Computed values

r2SCAN meta-GGA run on BaSrGa2F10 (C2) finished: calculated E_gap = 6.77 eV
evGW0@r²SCAN run on Zn5SeTe4 (No. 82) finished: onset energy of strong light absorption (abs. coeff. 10/μm) = 3.550 eV, reflectivity R(λ = 589 nm) = 22.83 %, n at 589 nm = 2.830, Im(ñ) at 589 nm = 0.000, n at 193 nm = 1.893, Im(ñ) at 193 nm = 2.479
mTASK run on Pb2Mg2SSe3 (No. 99), at 4.5 GPa finished: orientationally averaged effective hole mass (harmonic average) = 0.275 m_0
r²SCAN+rVV10 run on ScTaCo (No. 125) finished: V/N = 16.5 A^3/atom